Simulation summary

ωB97M-V//ωB97X-D3(BJ) run on gas-phase dissociation MeOH⁺ → OCH3⁺ (rearranged) + H, parent molecule: methanol (remark: not checked against measurements) finished: energy of dissociation at 0 K = 0.93 eV
ωB97M-V//ωB97X-D3(BJ) run on gas-phase dissociation MoCpCl(CO)2⁺ → MoCp(CO)2⁺ + Cl (remark: not checked against measurements; a ground state's spin is unsure) finished: energy of dissociation at 0 K = 3.72 eV
ωB97M-V//ωB97X-D3(BJ) run on gas-phase dissociation InCl(NMe2)2⁺ → In(NMe2)2 + Cl⁺ (remark: not checked against measurements) finished: energy of dissociation at 0 K = 9.52 eV
ωB97M-V//ωB97X-D3(BJ) run on gas-phase dissociation OtBu⁻ → Me2CO + CH3⁻, parent molecule: tert-butoxyl radical (remark: not checked against measurements) finished: energy of dissociation at 0 K = 1.83 eV
ωB97M-V//ωB97X-D3(BJ) run on gas-phase dissociation RhMeF⁺ → RhMe⁺ + F (remark: not checked against measurements) finished: energy of dissociation at 0 K = 2.62 eV
ωB97M-V//ωB97X-D3(BJ) run on dissociation of ReH4⁻ into ReH3⁻ and H in the gas phase (remark: not checked against measurements) finished: energy of dissociation at 0 K = 2.92 eV
ωB97M-V//ωB97X-D3(BJ) run on gas-phase dissociation SnH3(OiPr)⁻ → SnH2(OiPr) + H⁻ (remark: not checked against measurements) finished: energy of dissociation at 0 K = 2.37 eV
ωB97M-V//ωB97X-D3(BJ) run on dissociation of gaseous SiHFCl2⁺ into SiFCl2 and H⁺ (remark: not checked against measurements) finished: energy of dissociation at 0 K = 5.95 eV
ωB97M-V//ωB97X-D3(BJ) run on gas-phase elimination of an atomic chlorine anion from RhH2Cl⁻ to leave RhH2 (remark: not checked against measurements) finished: energy of dissociation at 0 K = 1.94 eV
ωB97M-V//ωB97X-D3(BJ) run on gas-phase fragmentation of precursor ion FeBr(CO)4⁺ to product ion FeBr(CO)3⁺ and neutral CO (remark: not checked against measurements; far from the other functionals; a ground state's spin is unsure) finished: energy of dissociation at 0 K = 0.44 eV
ωB97M-V//ωB97X-D3(BJ) run on gas-phase fragmentation pathway [ZrH]⁺ → [H]⁺ + Zr (remark: not checked against measurements; an atom's spin-orbit lowering may be too small) finished: energy of dissociation at 0 K = 9.53 eV
ωB97M-V//ωB97X-D3(BJ) run on gas-phase dissociation AsHMe2⁺ → AsHMe⁺ + CH3 (remark: not checked against measurements) finished: energy of dissociation at 0 K = 2.74 eV
ωB97M-V//ωB97X-D3(BJ) run on gas-phase elimination of an atomic bromine anion from OsBr3⁻ to leave OsBr2 (remark: not checked against measurements) finished: energy of dissociation at 0 K = 2.34 eV
ωB97M-V//ωB97X-D3(BJ) run on gas-phase dissociation MoCp2(OH)⁻ → MoCp2 + OH⁻ (remark: not checked against measurements) finished: energy of dissociation at 0 K = 2.10 eV
ωB97M-V//ωB97X-D3(BJ) run on the gas-phase dissociation Sn(allyl)Me3⁺ → Sn(allyl)Me2⁺ + CH3 (remark: not checked against measurements) finished: energy of dissociation at 0 K = 1.45 eV
ωB97M-V//ωB97X-D3(BJ) run on the gas-phase dissociation PtOF⁺ → PtF⁺ + O (remark: not checked against measurements; a ground state's spin is unsure) finished: energy of dissociation at 0 K = 2.96 eV